Calculated properties

Q: What does r²SCAN give for the (110) surface of Ti2CN (P4/mmm) (10.7 Å film)?
A: The DOS near EF (about ±0.2 eV) is 0.311 states/eV per atom.

Task: estimate the HSE06@PBE result for a free-standing 2D crystal of tetragonal MgPb3O4 (I4mm) (1 layer) (remark: doubtful).
Answer: electron affinity χ 1.53 eV

Task: estimate the PBEsol result for the hexagonal CoCu (11-20) surface (P-6m2) (7.4 Å film).
Answer: vacuum work function 4.50 eV

Task: estimate the r²SCAN result for the rutile HfO2 (100) surface (12.0 Å film).
Answer: electron affinity χ 3.49 eV
Measurements on HfO2 (phase not stated) find an electron affinity of 2.5 eV.